First-principles data

crystal, space group, case, functional, remark, result
CsAgBr2, Cmcm, conduction electrons, r2SCAN + spin-orbit coupling, -, "S (300 K, doping 1e+18 cm⁻³) -354 μV K⁻¹; S (300 K, doping 1e+19 cm⁻³) -169 μV K⁻¹; S (300 K, doping 1e+20 cm⁻³) -48 μV K⁻¹"
NH4VO2(SO4)·3H2O, P21, conduction electrons, HSE06 + spin-orbit coupling, "The electrons are so heavy that they may hop rather than move in bands, which the calculation assumes", "S (300 K, doping 1e+18 cm⁻³) -747 μV K⁻¹; S (300 K, doping 1e+19 cm⁻³) -548 μV K⁻¹; S (300 K, doping 1e+20 cm⁻³) -350 μV K⁻¹; S (300 K, doping 1e+21 cm⁻³) -155 μV K⁻¹"
BaCa(O2)2, P-1, p-type carriers, r2SCAN + spin-orbit coupling, -, "S (300 K, doping 1e+18 cm⁻³) 665 μV K⁻¹; S (300 K, doping 1e+19 cm⁻³) 468 μV K⁻¹; S (300 K, doping 1e+20 cm⁻³) 278 μV K⁻¹; S (300 K, doping 1e+21 cm⁻³) 127 μV K⁻¹"
Sr5SnSe6, C2/m, p-type carriers, HSE06 + spin-orbit coupling, -, "S (300 K, doping 1e+18 cm⁻³) 674 μV K⁻¹; S (300 K, doping 1e+19 cm⁻³) 477 μV K⁻¹; S (300 K, doping 1e+20 cm⁻³) 283 μV K⁻¹; S (300 K, doping 1e+21 cm⁻³) 103 μV K⁻¹"
Pb6Se5, C2/m, holes, HSE06 + spin-orbit coupling, -, "S (300 K, doping 1e+18 cm⁻³) -15 μV K⁻¹; S (300 K, doping 1e+19 cm⁻³) -14 μV K⁻¹; S (300 K, doping 1e+20 cm⁻³) -1 μV K⁻¹; S (300 K, doping 1e+21 cm⁻³) 25 μV K⁻¹"
cuprite (Cu2O), -, p-type carriers, HSE06 + spin-orbit coupling, -, "S (300 K, doping 1e+18 cm⁻³) 479 μV K⁻¹; S (300 K, doping 1e+19 cm⁻³) 290 μV K⁻¹; S (300 K, doping 1e+20 cm⁻³) 149 μV K⁻¹; S (300 K, doping 1e+21 cm⁻³) 105 μV K⁻¹"
Sn3F8, P21/c, p-type carriers, r2SCAN + spin-orbit coupling, -, "S (300 K, doping 1e+18 cm⁻³) 688 μV K⁻¹; S (300 K, doping 1e+19 cm⁻³) 490 μV K⁻¹; S (300 K, doping 1e+20 cm⁻³) 294 μV K⁻¹; S (300 K, doping 1e+21 cm⁻³) 110 μV K⁻¹"
Bi2Mo3O12, P21/c, conduction electrons, HSE06, -, "S (300 K, doping 1e+18 cm⁻³) -639 μV K⁻¹; S (300 K, doping 1e+19 cm⁻³) -440 μV K⁻¹; S (300 K, doping 1e+20 cm⁻³) -246 μV K⁻¹; S (300 K, doping 1e+21 cm⁻³) -82 μV K⁻¹"
Ba3SrMg4F16, Cm, p-type carriers, r2SCAN + spin-orbit coupling, "The holes are so heavy that they may hop rather than move in bands, which the calculation assumes", "S (300 K, doping 1e+18 cm⁻³) 714 μV K⁻¹; S (300 K, doping 1e+19 cm⁻³) 515 μV K⁻¹; S (300 K, doping 1e+20 cm⁻³) 316 μV K⁻¹; S (300 K, doping 1e+21 cm⁻³) 109 μV K⁻¹"
Ca2Pd2Ge, Fdd2, conduction electrons, HSE06 + spin-orbit coupling, -, "S (300 K, doping 1e+18 cm⁻³) -22 μV K⁻¹; S (300 K, doping 1e+19 cm⁻³) -23 μV K⁻¹; S (300 K, doping 1e+20 cm⁻³) -33 μV K⁻¹; S (300 K, doping 1e+21 cm⁻³) -44 μV K⁻¹"
BaAu2GeSeS3, P1, p-type carriers, r2SCAN + spin-orbit coupling, "The undoped crystal's own electrons and holes change the coefficient by 10 μV/K or more up to 10¹⁸ per cm³ at 900 K, and the second set's often at heavier doping and lower temperature too. Those values hang on the gap, and on giving electrons and holes the same relaxation time. r2SCAN usually makes a gap too narrow. HSE06 gives these bands a gap of 1.44 eV", "S (300 K, doping 1e+18 cm⁻³) 438 μV K⁻¹; S (300 K, doping 1e+19 cm⁻³) 244 μV K⁻¹; S (300 K, doping 1e+20 cm⁻³) 83 μV K⁻¹; S (300 K, doping 1e+21 cm⁻³) 17 μV K⁻¹"
KCaCl3, Pm-3m, holes, r2SCAN + spin-orbit coupling, -, "S (300 K, doping 1e+18 cm⁻³) 735 μV K⁻¹; S (300 K, doping 1e+19 cm⁻³) 537 μV K⁻¹; S (300 K, doping 1e+20 cm⁻³) 340 μV K⁻¹; S (300 K, doping 1e+21 cm⁻³) 149 μV K⁻¹"
C12H21N2NaS, P-1, p-type carriers, r2SCAN + spin-orbit coupling, "The holes are so heavy that they may hop rather than move in bands, which the calculation assumes", "S (300 K, doping 1e+18 cm⁻³) 686 μV K⁻¹; S (300 K, doping 1e+19 cm⁻³) 488 μV K⁻¹; S (300 K, doping 1e+20 cm⁻³) 287 μV K⁻¹; S (300 K, doping 1e+21 cm⁻³) 67 μV K⁻¹"
CdGa4Sb4S, R3m, p-type carriers, HSE06 + spin-orbit coupling, -, "S (300 K, doping 1e+18 cm⁻³) 311 μV K⁻¹; S (300 K, doping 1e+19 cm⁻³) 128 μV K⁻¹; S (300 K, doping 1e+20 cm⁻³) 33 μV K⁻¹"
LuBi2O4I, P4/mmm, p-type carriers, HSE06 + spin-orbit coupling, -, "S (300 K, doping 1e+18 cm⁻³) 605 μV K⁻¹; S (300 K, doping 1e+19 cm⁻³) 407 μV K⁻¹; S (300 K, doping 1e+20 cm⁻³) 210 μV K⁻¹; S (300 K, doping 1e+21 cm⁻³) 47 μV K⁻¹"
Ba2P7Cl, P21/m, p-type carriers, HSE06 + spin-orbit coupling, -, "S (300 K, doping 1e+18 cm⁻³) 540 μV K⁻¹; S (300 K, doping 1e+19 cm⁻³) 343 μV K⁻¹; S (300 K, doping 1e+20 cm⁻³) 160 μV K⁻¹; S (300 K, doping 1e+21 cm⁻³) 43 μV K⁻¹"